Calculations on Sr4Zr2TiO8Se2 [Pc] with DFT-r2SCAN yield a magnetic moment of 0.00 μB/atom.

Calculations on Co2Pt7 [No. 162] with DFT-r2SCAN yield a magnetic moment of 0.71 μB/atom.

With r2SCAN+rVV10, we obtain for PbGaF7 [No. 12] a magnetic moment of 0.00 μB/atom.

Calculations on TlZn2Cl5 [Fd-3m] with r2SCAN+rVV10 yield a magnetic moment of 0.00 μB/atom.

With r2SCAN+rVV10, we obtain for LaAcN2 [Pmn21] a magnetic moment of 0.00 μB/atom.

Calculations on PbBiO2(IO3) [No. 39] with r2SCAN+rVV10 yield a magnetic moment of 0.00 μB/atom.

Calculations on double perovskite LiLa2RuO6 with DFT-HSE06 yield a magnetic moment of 0.00 μB/atom.

Calculations on MgGa2S4 [No. 121] with r2SCAN+rVV10 yield a magnetic moment of 0.00 μB/atom.

With DFT-r2SCAN, we obtain for CaBe2Ge2-type ThNi2P2 a magnetic moment of 0.00 μB/atom.

Calculations on Ba6Zn6ZrS14 [No. 140] with HSEsol yield a magnetic moment of 0.00 μB/atom.

With DFT-r2SCAN, we obtain for RbNaTa2O6 [No. 123] a magnetic moment of 0.00 μB/atom.

With DFT-r2SCAN, we obtain for Ca2AlSbO6 [No. 148] a magnetic moment of 0.00 μB/atom.

With r2SCAN+U, we obtain for KAg23YNi7F48 [No. 2] a magnetic moment of 0.09 μB/atom.

With DFT-r2SCAN, we obtain for ordered In0.25Al0.75Sb [No. 156] a magnetic moment of 0.00 μB/atom.

With r2SCAN+rVV10, we obtain for CuHgBeAlTe4 [I-4] a magnetic moment of 0.00 μB/atom.

Calculations on IrCuGe2 [Pnnm] with DFT-r2SCAN yield a magnetic moment of 0.00 μB/atom.

Calculations on ScTi3C4 [No. 166] with DFT-r2SCAN yield a magnetic moment of 0.00 μB/atom.

With r2SCAN+rVV10, we obtain for Ga8RhO12F3 [No. 147] a magnetic moment of 0.00 μB/atom.

Calculations on CsBi3O5 [No. 14] with DFT-r2SCAN yield a magnetic moment of 0.00 μB/atom.

With DFT-r2SCAN, we obtain for RbFe12Co14Ga4 [Cmcm] (remark: the magnetic order is undecided) a magnetic moment of 1.89 μB/atom.

Calculations on Zr2Tl2C [No. 164] with DFT-r2SCAN yield a magnetic moment of 0.00 μB/atom.

Calculations on RbY3Te8 [No. 14] with r2SCAN+rVV10 yield a magnetic moment of 0.00 μB/atom.

With DFT-r2SCAN, we obtain for Ta3Au4 [No. 139] a magnetic moment of 0.00 μB/atom.

With r2SCAN+rVV10, we obtain for Ge6O11(TeO3) [No. 4] a magnetic moment of 0.00 μB/atom.